Calculated properties

Task: estimate the RPBE//r2SCAN+rVV10 result for Cl-adsorbed β-Si₃N₄(0001) (rearranged, initially bare, 2.7 atoms/nm²) (1.50 nm² cell) (remark: a rebuilt layer, which a real surface needn't reach).
Answer: ΔE_vac vs. the unmodified surface (referenced to the potential deep in the slab) 0.24 eV

Task: estimate the r2SCAN+rVV10 result for GaN(0001) with 5.7 × 10¹⁴ HF/cm² adsorbed on an initial termination of 75% Ga–OH and 25% Ga–H₂O (1.05 nm² cell) (remark: a rebuilt layer, which a real surface needn't reach; the polar slab has an unscreened field; the starting surface has a lower form).
Answer: ΔE_vac vs. the unmodified surface (referenced to the potential deep in the slab) 0.81 eV